Calculated properties

| Compound | Functional | Energy relative to the initial configuration [eV] |
|---|---|---|
| Si: the Si(001) surface with 1 B and 4 Cl added, structure d3e789 | PBEsol | -0.74 |